compound; space group; case; theory; remark; result
Zr₂NiP₂; P6₃/mmc; r2SCAN lattice parameters and atomic positions; LAK + Boltzmann transport with a constant mean free path; the same calculation in r2SCAN missed its lab check; "weak-field ordinary Hall coefficient at 295 K with the magnetic field along the a axis -12.1 ×10⁻¹⁰ m³/C; ordinary part of the weak-field Hall coefficient at 295 K for H//c (R_H < 0 if electron-like) -18.3 ×10⁻¹⁰ m³/C; ordinary R_H at 295 K (low-field limit, directional average, negative if electron-like) -14.2 ×10⁻¹⁰ m³/C"
CdPd3O4; Pm-3n; r2SCAN structure; LAK + Boltzmann transport with a constant relaxation time; "the same calculation in r2SCAN missed its lab check on Hall coefficients for a constant mean free path; it has a gap, or nearly one, in some functional, so may be no metal; the mean Hall coefficient's sign depends on the scattering that is assumed"; ordinary R_H (295 K, B → 0) 23.9 ×10⁻¹⁰ m³/C
Zr3Te; I-4; r2SCAN structure; r2SCAN + Boltzmann transport with a constant mean free path; "this method missed its lab check; the bands' parts of the mean Hall coefficient nearly cancel, so unequal scattering could change even its sign"; "weak-field ordinary Hall coefficient at 295 K with the magnetic field along the a axis -2.00 ×10⁻¹⁰ m³/C; ordinary part of the weak-field Hall coefficient at 295 K for H//c (R_H < 0 if electron-like) 5.38 ×10⁻¹⁰ m³/C; ordinary R_H at 295 K (low-field limit, directional average, negative if electron-like) 0.462 ×10⁻¹⁰ m³/C"
BaMo3Se3; P63/m; r2SCAN structure; r2SCAN + Boltzmann transport with a constant mean free path; "this method missed its lab check; the mean Hall coefficient's sign depends on the scattering that is assumed; may not be converged; so anisotropic that a polycrystal's value can lie far from the mean"; "weak-field ordinary Hall coefficient at 295 K with the magnetic field along the a axis -7.68 ×10⁻¹⁰ m³/C; ordinary part of the weak-field Hall coefficient at 295 K for H//c (R_H < 0 if electron-like) -15.3 ×10⁻¹⁰ m³/C; ordinary R_H at 295 K (low-field limit, directional average, negative if electron-like) -10.2 ×10⁻¹⁰ m³/C"